Calculated properties

rhombohedral lithium radium arsenide (Li4RaAs2) (space group R-3m) | r2SCAN | ΔE(VB1–VB2) 0.00 eV
orthorhombic yttrium zirconium sulfide (YZrS3) (space group Pnma) | r2SCAN | maximum spin moment within an atomic sphere 0.33 μB | total energy of the lowest non-AM ordering minus that of the lowest AM ordering -12 meV per magnetic atom
orthorhombic Pt3Zn intermetallic (space group Cmmm) | r2SCAN | ρλ along the worst axis 8.12 ×10⁻¹⁶ Ω m²
Nb2CrFe (space group P4/mmm) | r2SCAN | shortest Nb–Cr bond length 2.67 angstrom | shortest Nb–Fe bond length 2.67 angstrom